{"formula": "Fe3VO6", "sg": "R3", "case": "start: r²SCAN", "xc": "spin-polarised G0W0 from r2SCAN", "G0W0 quasiparticle energy of the lowest unoccupied d level measured from EC (r2SCAN start) [eV]": 0.00}
{"formula": "K₂MnFeF₆", "sg": "Immm, no. 71", "case": "start: r²SCAN", "xc": "spin-polarised G0W0 from r2SCAN", "G0W0 quasiparticle energy of the lowest unoccupied d level measured from EC (r2SCAN start) [eV]": 0.82}
{"formula": "CrVO₃", "sg": "R3c, no. 161", "case": "start: r²SCAN", "xc": "spin-polarised G0W0 from r2SCAN", "G0W0 quasiparticle energy of the lowest unoccupied d level measured from EC (r2SCAN start) [eV]": 0.00}
{"formula": "nickel rhodite", "sg": "Imma, no. 74", "case": "start: r²SCAN", "xc": "spin-polarised G0W0 from r2SCAN", "G0W0 quasiparticle energy of the lowest unoccupied d level measured from EC (r2SCAN start) [eV]": 0.00}
{"formula": "manganous sulfate", "sg": "I-42m, no. 121", "case": "start: r²SCAN", "xc": "spin-polarised G0W0 from r2SCAN", "G0W0 quasiparticle energy of the lowest unoccupied d level measured from EC (r2SCAN start) [eV]": 0.28}
{"formula": "CaMn(CO3)2", "sg": "R-3", "case": "start: r²SCAN", "xc": "spin-polarised G0W0 from r2SCAN", "G0W0 quasiparticle energy of the lowest unoccupied d level measured from EC (r2SCAN start) [eV]": 0.00}
{"formula": "TiVMo2O6", "sg": "R3", "case": "start: r²SCAN", "xc": "spin-polarised G0W0 from r2SCAN", "G0W0 quasiparticle energy of the lowest unoccupied d level measured from EC (r2SCAN start) [eV]": 0.00}